{"compound": "cubic Cd4 S3 Se1", "space_group": "P-43m", "method": "PET-OMAD-S (machine-learned potential)", "formation energy [eV per atom]": -0.61}
{"compound": "rhombohedral As1 In5 P1 Sb3", "space_group": "R3m", "method": "DFT (PBEsol)", "formation energy [eV per atom]": -0.08}
{"compound": "cubic Au1 Sb2", "space_group": "Pa-3", "method": "r2SCAN meta-GGA", "remark": "doubtful: it includes the strain energy of another functional's geometry", "formation energy [eV per atom]": -0.07, "measured": "formation enthalpy = -19.46 kJ/mol (298 K)"}
{"compound": "trigonal Ga1 In5 P6", "space_group": "P31m", "method": "DFT (PBE)", "formation energy [eV per atom]": -0.25}
{"compound": "trigonal Cr8 Nb1 Ta3", "space_group": "P3m1", "method": "DFT (PBEsol)", "formation energy [eV per atom]": -0.08}
{"compound": "orthorhombic Ge1 Hf2 O6", "space_group": "C222", "method": "DFT (PBEsol)", "remark": "doubtful: it includes the strain energy of another functional's geometry", "formation energy [eV per atom]": -2.76}
{"compound": "rhombohedral Br1 P1 W1", "space_group": "R3m", "system": "nanosheet, 1-layer-thick film", "method": "PET-OMAD-S+D3(BJ) (machine-learned potential)", "formation energy [eV per atom]": -0.02}
{"compound": "orthorhombic S3 Se1 Te1 Zn5", "space_group": "Imm2", "method": "PET-MAD-S 1.6+D3(BJ) (machine-learned potential)", "formation energy [eV per atom]": -0.88}
{"compound": "Hf3C2N", "space_group": "Immm", "method": "PET-OMAD-S (machine-learned potential)", "formation energy [eV per atom]": -1.40}
{"compound": "tetragonal Al5 As4 P1", "space_group": "I-4m2", "method": "DFT-LDA", "remark": "doubtful: it includes the strain energy of another functional's geometry", "formation energy [eV per atom]": -0.51}
{"compound": "monoclinic Co1 Ni1 Pd1 Ru1 Si8", "space_group": "Cm", "method": "DFT (PBE)", "formation energy [eV per atom]": -0.31}
{"compound": "monoclinic Ga2 In1 N6 Sc3", "space_group": "C2/m", "method": "DFT (PBE)", "remark": "doubtful: it includes the strain energy of another functional's geometry", "formation energy [eV per atom]": -0.85}